Computed values

[Boltzmann equation in r²SCAN] LiBe₂AlS₄ in Pna2₁, orthorhombic: share of the lattice thermal conductivity that is tunnelling between modes at 300 K by the Boltzmann equation in r2SCAN = 1.05 %, ratio of the best direction's lattice thermal conductivity to the worst's at 300 K by the Boltzmann equation in r2SCAN = 1.37, lattice thermal conductivity in r2SCAN at 300 K in the worst direction = 21.1 W/(m K), mean width of the phonons, as a share of their frequency, at 300 K by the Boltzmann equation in r2SCAN = 0.65 %, mean lattice thermal conductivity at 300 K by the Boltzmann equation in r2SCAN = 25.86 W/(m K)
[Boltzmann equation in r²SCAN+rVV10] SrAs in P-62m: share of the lattice thermal conductivity that is tunnelling between modes at 300 K by the Boltzmann equation in r2SCAN = 4.71 %, ratio of the best direction's lattice thermal conductivity to the worst's at 300 K by the Boltzmann equation in r2SCAN = 1.02, lattice thermal conductivity in its worst direction at 300 K by the Boltzmann equation in r2SCAN = 4.42 W/(m K), mean width of the phonons, as a share of their frequency, at 300 K by the Boltzmann equation in r2SCAN = 1.26 %, mean lattice thermal conductivity at 300 K by the Boltzmann equation in r2SCAN = 4.45 W/(m K), mean lattice thermal conductivity in r2SCAN with dispersion forces at 300 K in grains of 50 nm = 2.7 W/(m K)
[Boltzmann equation in r²SCAN+rVV10] ordered Ga₀.₅Al₀.₅Sb in R3m, rhombohedral: share of the lattice thermal conductivity that is tunnelling between modes at 300 K by the Boltzmann equation in r2SCAN = 0.13 %, ratio of the best direction's lattice thermal conductivity to the worst's at 300 K by the Boltzmann equation in r2SCAN = 1.08, lattice thermal conductivity in its worst direction at 300 K by the Boltzmann equation in r2SCAN = 38.12 W/(m K), mean width of the phonons, as a share of their frequency, in r2SCAN with dispersion forces at 300 K = 0.4 %, mean lattice thermal conductivity at 300 K by the Boltzmann equation in r2SCAN = 40.16 W/(m K)
[Boltzmann equation in r²SCAN+rVV10] AsS₂ in P2₁, monoclinic: share of the lattice thermal conductivity that is tunnelling between modes at 300 K by the Boltzmann equation in r2SCAN = 5.83 %, ratio of the best direction's lattice thermal conductivity to the worst's at 300 K by the Boltzmann equation in r2SCAN = 1.96, lattice thermal conductivity in its worst direction at 300 K by the Boltzmann equation in r2SCAN = 1.21 W/(m K), mean width of the phonons, as a share of their frequency, at 300 K by the Boltzmann equation in r2SCAN = 1.60 %, mean lattice thermal conductivity in r2SCAN with dispersion forces at 300 K = 1.7 W/(m K)
[Boltzmann equation in r²SCAN] Zn₂InPN₄ in Pmn2₁, orthorhombic: share of the lattice thermal conductivity that is tunnelling between modes at 300 K by the Boltzmann equation in r2SCAN = 0.53 %, ratio of the best direction's lattice thermal conductivity to the worst's at 300 K by the Boltzmann equation in r2SCAN = 1.33, lattice thermal conductivity in its worst direction at 300 K by the Boltzmann equation in r2SCAN = 23.62 W/(m K), mean width of the phonons, as a share of their frequency, in r2SCAN at 300 K = 0.9 %, mean lattice thermal conductivity in r2SCAN at 300 K = 28.81 W/(m K)
[Boltzmann equation in r²SCAN] ZnCo₂O₄ in P4₁22, tetragonal: share of the lattice thermal conductivity that is tunnelling between modes at 300 K by the Boltzmann equation in r2SCAN = 3.05 %, mean width of the phonons, as a share of their frequency, at 300 K by the Boltzmann equation in r2SCAN = 1.44 %
[Boltzmann equation in r²SCAN] BeSiP₂ in I4̄2d, tetragonal: share of the lattice thermal conductivity that is tunnelling between modes at 300 K by the Boltzmann equation in r2SCAN = 0.40 %, ratio of the best direction's lattice thermal conductivity to the worst's at 300 K by the Boltzmann equation in r2SCAN = 1.06, lattice thermal conductivity in its worst direction at 300 K by the Boltzmann equation in r2SCAN = 124.00 W/(m K), mean width of the phonons, as a share of their frequency, at 300 K by the Boltzmann equation in r2SCAN = 0.24 %, mean lattice thermal conductivity in r2SCAN at 300 K = 126.3 W/(m K)
[Boltzmann equation in r²SCAN+rVV10] Cu2CdGeTeSe3 in Cm: share of the lattice thermal conductivity that is tunnelling between modes at 300 K by the Boltzmann equation in r2SCAN = 2.69 %, ratio of the best direction's lattice thermal conductivity to the worst's at 300 K by the Boltzmann equation in r2SCAN = 1.22, lattice thermal conductivity in its worst direction at 300 K by the Boltzmann equation in r2SCAN = 3.30 W/(m K), mean width of the phonons, as a share of their frequency, at 300 K by the Boltzmann equation in r2SCAN = 3.24 %, mean lattice thermal conductivity in r2SCAN with dispersion forces at 300 K = 3.7 W/(m K)
[Boltzmann equation in r²SCAN] CaZr(BO3)2 in R-3: share of the lattice thermal conductivity that is tunnelling between modes at 300 K by the Boltzmann equation in r2SCAN = 4.30 %, ratio of the best direction's lattice thermal conductivity to the worst's at 300 K by the Boltzmann equation in r2SCAN = 1.56, lattice thermal conductivity in its worst direction at 300 K by the Boltzmann equation in r2SCAN = 5.09 W/(m K), mean width of the phonons, as a share of their frequency, at 300 K by the Boltzmann equation in r2SCAN = 1.67 %, mean lattice thermal conductivity at 300 K by the Boltzmann equation in r2SCAN = 6.98 W/(m K)
[Boltzmann equation in r²SCAN] RbNaMgBr₂Cl₂ in Pmc2₁, orthorhombic: share of the lattice thermal conductivity that is tunnelling between modes at 300 K by the Boltzmann equation in r2SCAN = 36.88 %, ratio of the best direction's lattice thermal conductivity to the worst's at 300 K by the Boltzmann equation in r2SCAN = 2.12, lattice thermal conductivity in its worst direction at 300 K by the Boltzmann equation in r2SCAN = 0.48 W/(m K), mean width of the phonons, as a share of their frequency, at 300 K by the Boltzmann equation in r2SCAN = 7.32 %, mean lattice thermal conductivity in r2SCAN at 300 K = 0.67 W/(m K)
[Boltzmann equation in r²SCAN] Ba₂Hf₇O₁₆ in R3̄, rhombohedral: share of the lattice thermal conductivity that is tunnelling between modes at 300 K by the Boltzmann equation in r2SCAN = 13.99 %, ratio of the lattice thermal conductivity in r2SCAN at 300 K in the best direction to that in the worst = 1.6, lattice thermal conductivity in r2SCAN at 300 K in the worst direction = 3.93 W/(m K), mean width of the phonons, as a share of their frequency, in r2SCAN at 300 K = 2.7 %, mean lattice thermal conductivity at 300 K by the Boltzmann equation in r2SCAN = 4.67 W/(m K)
[Boltzmann equation in r²SCAN] Zn₂OSe in I4̄2d, tetragonal: share of the lattice thermal conductivity that is tunnelling between modes at 300 K by the Boltzmann equation in r2SCAN = 1.43 %, ratio of the best direction's lattice thermal conductivity to the worst's at 300 K by the Boltzmann equation in r2SCAN = 1.13, lattice thermal conductivity in its worst direction at 300 K by the Boltzmann equation in r2SCAN = 10.82 W/(m K), mean width of the phonons, as a share of their frequency, in r2SCAN at 300 K = 1.0 %, mean lattice thermal conductivity in r2SCAN at 300 K = 11.3 W/(m K)
[Boltzmann equation in r²SCAN+rVV10] ordered Mg₀.₅Cd₀.₅SnP₂ in I4̄, tetragonal: share of the lattice thermal conductivity that is tunnelling between modes at 300 K by the Boltzmann equation in r2SCAN = 0.34 %, ratio of the best direction's lattice thermal conductivity to the worst's at 300 K by the Boltzmann equation in r2SCAN = 1.00, lattice thermal conductivity in its worst direction at 300 K by the Boltzmann equation in r2SCAN = 14.57 W/(m K), mean width of the phonons, as a share of their frequency, at 300 K by the Boltzmann equation in r2SCAN = 0.59 %, mean lattice thermal conductivity in r2SCAN with dispersion forces at 300 K = 14.6 W/(m K)
[Boltzmann equation in r²SCAN] ordered Cu₂Cd₀.₅Zn₀.₅SnS₄ in P4̄2m, tetragonal: share of the lattice thermal conductivity that is tunnelling between modes at 300 K by the Boltzmann equation in r2SCAN = 3.18 %, ratio of the best direction's lattice thermal conductivity to the worst's at 300 K by the Boltzmann equation in r2SCAN = 1.24, lattice thermal conductivity in its worst direction at 300 K by the Boltzmann equation in r2SCAN = 5.97 W/(m K), mean width of the phonons, as a share of their frequency, at 300 K by the Boltzmann equation in r2SCAN = 2.03 %, mean lattice thermal conductivity in r2SCAN at 300 K = 6.94 W/(m K)
[Boltzmann equation in r²SCAN] GaSi₂PO₂N₄ in P2₁, monoclinic: share of the lattice thermal conductivity that is tunnelling between modes at 300 K by the Boltzmann equation in r2SCAN = 0.44 %, ratio of the best direction's lattice thermal conductivity to the worst's at 300 K by the Boltzmann equation in r2SCAN = 1.79, lattice thermal conductivity in r2SCAN at 300 K in the worst direction = 24.4 W/(m K), mean width of the phonons, as a share of their frequency, at 300 K by the Boltzmann equation in r2SCAN = 0.55 %, mean lattice thermal conductivity at 300 K by the Boltzmann equation in r2SCAN = 35.77 W/(m K)
[Boltzmann equation in r²SCAN] kesterite Ag₂ZnGeS₄: share of the lattice thermal conductivity that is tunnelling between modes at 300 K by the Boltzmann equation in r2SCAN = 18.00 %, ratio of the best direction's lattice thermal conductivity to the worst's at 300 K by the Boltzmann equation in r2SCAN = 1.17, lattice thermal conductivity in its worst direction at 300 K by the Boltzmann equation in r2SCAN = 0.63 W/(m K), mean width of the phonons, as a share of their frequency, at 300 K by the Boltzmann equation in r2SCAN = 4.20 %, mean lattice thermal conductivity at 300 K by the Boltzmann equation in r2SCAN = 0.70 W/(m K)